DFT results

Within DFT-PBEsol, Sc3In2N5 in C2/m is found to have a calculated widest DOS gap near the Fermi level EF of 1.141 eV and a calculated energy gap between occupied and unoccupied states of 1.141 eV.